First-principles data

Formula; Space group; Functional; Calculated largest gap near EF [eV]; Calculated E_gap (HOMO-LUMO) [eV]
W₂Mo₂S₇Te; P3m1; GLLB-SC; 0.400; 0.400